Simulation summary

ordered Sc$_2$Se$_{1.5}$Te$_{1.5}$ (C2) by GGA-PBEsol => average distance from the Sc site to the atoms in its nearest-neighbour shell 2.771 Å
Sc3B5As8 (Pm) by GGA-PBEsol => average distance from the Sc site to the atoms in its nearest-neighbour shell 2.611 Å